Simulation summary

- monoclinic (P21/c) HfO2, clamped to the polar phase's (011) plane at +3% biaxial strain, in its own lowest orientation: r2SCAN+rVV10 (remark: not checked against measurements) film energy relative to the polar orthorhombic phase (Pca2_1) film -17.4 meV per formula unit
- polar orthorhombic ZrO$_{2}$ (space group 29) with cation-site Y at 6.25% and compensating O vacancies on 1.56% of the O sublattice, clamped to the polar phase's (111) plane at -1% biaxial strain, in its own lowest orientation, one quasi-random Zr30Y2O63 cell: r2SCAN+rVV10 (remark: not checked against measurements) film energy relative to the polar orthorhombic phase (Pca2_1) film -0.2 meV per formula unit